Task: estimate the LDA result for a thin (010)-oriented layer of TaMo (about 9 Å thick ({110} on the underlying cubic axes), with Nb for the outermost Ta).
Answer: electronic density of states near the Fermi level (within about 0.2 eV) 0.856 states/eV per atom

Task: estimate the PBE result for Ge₂Sb₂Se₂TeS₂ in Cm.
Answer: volume 27.8 Å³/atom

Task: estimate the r2SCAN result for a (100) slab of HfZrTi₂O₈ in Imm2 (10.1 Å film).
Answer: surface energy 1.08 J m⁻²

Q: What does rVV10 give for a sheet of CdCl2-type CoCl2 in R-3m (4 layers)?
A: The energy of cleavage is 0.29 J m⁻².